Calculated properties

Crystal; Space group; Method; Result
Sn4SbTe3; R-3m; optB86b-vdW; "density 6.54 g/cm^3; energy above the convex hull of competing phases 23 meV per atom; N(EF) 0.52 per eV per atom"
BaNi4O8; R-3m; r²SCAN+U; "density 4.68 g/cm^3; energy above the convex hull of competing phases 48 meV per atom"
Co₈GaGe₇; #146; DFT (r2SCAN); "density 8.95 g/cm^3; energy above the convex hull of competing phases 59 meV per atom; cohesive energy (E_coh) 4.29 eV/atom; N(EF) 0.33 per eV per atom"
UNiZn; #189; DFT (r2SCAN); "density 11.86 g/cm^3; energy above the convex hull of competing phases 47 meV per atom; cohesive energy (E_coh) 4.06 eV/atom; N(EF) 0.63 per eV per atom"